The (010) surface of GaAlO₃ (Pna2₁) was studied in r2SCAN, where its surface energy equals 1.58 J/m2.

The (0001) surface of Sc2MgN (R-3m) was studied in r2SCAN, where its surface energy equals 1.11 J/m2.

The (110) surface of NbGe (P2₁3) was studied in PBEsol, where its surface energy equals 1.87 J/m2.

The (130) surface of Sc₄SbS₂ (Cmcm) was studied in r2SCAN, where its surface energy equals 0.79 J/m2.